Formula; Symmetry; System; Theory; Theoretical band gap E_g [eV]
tetragonal YPt2Ge2; P4/nmm, tetragonal; under 9 GPa pressure; HISS+SOC; 0.00